Compound & Space group & Case & experiment & Method & Remark & Result \\
\hline
Al2CS & I-42d, #122 & - & - & DFT (r2SCAN) & - & second-order elastic constant C33 183.6 GPa; second-order elastic constant C44 104.9 GPa; Poisson's ratio (Hill) 0.244; longitudinal wave velocity of the polycrystalline aggregate 9.099 km s⁻¹; shear sound speed (polycrystalline) 5.296 km s⁻¹; ΘD (elastic) 706.6 K \\
tellurobismuthite (bismuth telluride) & - & ε_[1-100] = -1.2%, uniaxial & - & HSE06+D3 & - & softest optical mode frequency at q = 0 (negative if unstable) 37.98 cm-1 \\
Pd2SrP2 & P4/mmm, #123 & - & - & hybrid DFT (HSE06) & - & formation energy from the elements -0.95 eV per atom \\
ZnPb2MgSe4 & P-42m, #111 & cell parameters taken from MgCd2ZnSe4 & - & hybrid DFT (HSE06) & - & calculated direct band gap 1.218 eV \\
CdMnSe2 & Pmm2 & - & - & hybrid DFT (HSE06) & not the ground state & formation energy from the elements -0.90 eV per atom \\
ZnRb2GeSe4 & I-42m, #121 & - & - & DFT-LDA & without LO-TO splitting & ω_max(Γ) 280 cm-1 \\
TaLa2KS4O2 & P-1, #2 & - & - & hybrid DFT (HSE06) & doubtful: it includes the strain energy of another functional's geometry & formation energy from the elements -2.29 eV per atom \\
Zr6AgGa & Pm-3 & - & - & rSCAN & - & volume 20.8 A^3/atom \\
YInAl2N4 & I-4 & +4.5% biaxial strain in the (001) plane & - & DFT (PBEsol) & - & softest optical mode frequency at q = 0 (negative if unstable) 165.6 cm-1 \\
Cd2Rb2F4BrCl & I4mm, #107 & - & - & DFT (r2SCAN) & - & calculated direct band gap 3.643 eV \\
half-Heusler BiCoHf & - & - & - & DFT (r2SCAN) & - & directional harmonic mean hole mass ⟨1/mh*⟩⁻¹ 0.363 m0; Hill shear modulus 73.07 GPa; Hill-averaged Young's modulus 186.2 GPa; second-order elastic constant C11 265.6 GPa; second-order elastic constant C12 73.04 GPa \\
ReTiSeTe3 & P3m1, #156 & - & - & DFT-LDA & doubtful & largest on-site spin moment 0.000 μ_B \\
HgPdZr4 & P4/mmm, #123 & - & - & hybrid DFT (HSE06) & - & calculated electronic band gap 0.00 eV \\
strontium peroxide & Pa-3, #205 & - & - & r2SCAN+D3(BJ) & - & static εr 12.4 \\
Ga3InTe3S & P3m1, #156 & at 0.5 GPa & - & r2SCAN+D3(BJ) & - & softest optical mode frequency at q = 0 (negative if unstable) 19.47 cm-1 \\
LaBaTe2 & R-3m, #166 & - & - & DFT (PBEsol) & - & volume 36.4 A^3/atom \\
WMoPd4 & P4/mmm & - & - & WC & - & density of states N(E) averaged over approximately EF ± 0.2 eV 0.746 states/eV per atom \\
cadmium sulfide & R3m, #160 & (0001) in-plane biaxial strain of +2.25%, no out-of-plane cell relaxation & - & DFT (r2SCAN) & - & E_strain 10.53 meV/atom; average in-plane stress (tensile positive) 2.816 GPa \\
kesterite CZTSe & - & at 6 GPa & Cu2ZnSnSe4 (kesterite, I-4) at ambient pressure: band gap = 1.0 eV (approximate value) & hybrid DFT (HSE06) & - & calculated direct band gap 0.986 eV \\
ZnHg2MgTe4 & P-4m2, #115 & - & - & PET-OMat-S (machine-learned potential) & - & volume 34.3 A^3/atom \\
In2PSb & I-42d & - & - & hybrid DFT (HSE06) & - & calculated direct band gap 0.689 eV \\
MgHgBeSe3 & Imm2, #44 & - & - & r2SCAN-L & - & directional harmonic mean hole mass ⟨1/mh*⟩⁻¹ 0.364 m0 \\
NiIrFe & I4mm, #107 & - & - & SevenNet-l3i5 (machine-learned potential) & doubtful: it relaxed to a cell whose proportions differ from the given one's by over 8% & Hill shear modulus 85.46 GPa; Hill-averaged Young's modulus 224.6 GPa; second-order elastic constant C11 274.4 GPa; second-order elastic constant C12 128.8 GPa; second-order elastic constant C13 180.4 GPa; second-order elastic constant C33 308.2 GPa \\
AlGa2BN4 & P-42m, #111 & - & - & SOGGA & - & softest optical mode frequency at q = 0 (negative if unstable) 197.8 cm-1; mean high-frequency relative permittivity 5.550; mean long-wavelength refractive index 2.356; ne − no 0.030 \\
Pb5SnS5Se & P3m1 & - & - & DFT (PBEsol) & - & second-order elastic constant C44 50.06 GPa; Poisson's ratio (Hill) 0.264; longitudinal wave velocity of the polycrystalline aggregate 3.671 km s⁻¹; shear sound speed (polycrystalline) 2.078 km s⁻¹; ΘD (elastic) 232.9 K \\
SnCN2 & P63/mmc, #194 & - & - & hybrid DFT (HSE06) & doubtful & calculated electronic band gap 0.45 eV \\
ZrTiAg & I4mm & +2% uniaxial strain along [100], other dimensions held & - & DFT (PBEsol) & - & calculated electronic band gap 0.00 eV \\
AlB3As2P2 & Fmm2 & - & - & RPA@r2SCAN & - & ΔH_mix relative to B2AsP (P-4m2) and Al2AsP (P-4m2) 191.2 meV/atom \\
Ca2SeTe & R3m & - & - & HSE06+BSE & - & binding energy Eb of the lowest-energy direct exciton 0.380 eV; spectral position of the lowest-energy bright exciton 2.815 eV; refractive index at λ = 589 nm from the Bethe–Salpeter equation 2.780 \\
Na2H2S & C2/c, #15 & - & - & WC & - & formation energy from the elements -0.62 eV per atom \\
Pt2Mo & Immm, #71 & +1.6% isotropic strain within the (100) plane & - & PET-OMat-S (machine-learned potential) & - & E_strain 11.57 meV/atom; average in-plane stress (tensile positive) 7.467 GPa \\
AlCuTi & P4/nmm, #129 & cell parameters taken from VCuAl & - & DFT (r2SCAN) & - & density of states N(E) averaged over approximately EF ± 0.2 eV 0.697 states/eV per atom; unscreened plasma energy averaged over polarisation directions 4.099 eV; ab-plane unscreened plasma frequency 4.445 eV; c-axis Drude plasma frequency 3.299 eV; (ρλ)_avg over directions 12.16 10⁻¹⁶ Ω m²; product of resistivity and electron mean free path in the ab plane 10.67 10⁻¹⁶ Ω m² \\